Ga2AlP3 (space group Cc, monoclinic), (010)-oriented surface, 17.3 Å film by r²SCAN -> ionization energy 5.65 eV
HfMoO4 (space group I41/amd, tetragonal), (110)-oriented surface, 3.5 Å film by r2SCAN+D3(BJ)-ATM -> ionization energy 3.86 eV